- Ru3Mn8W (P3m1, No. 156): r2SCAN states at the Fermi level per eV per atom of its element (W 5d) 1.04, states at the Fermi level per eV per atom of its element (Mn 3d) 0.64, states at the Fermi level per eV per atom of its element (Ru 4d) 0.83
- Sn3PtIrRhLa3 (P-6, No. 174): r2SCAN states at the Fermi level per eV per atom of its element (Sn 5p) 0.44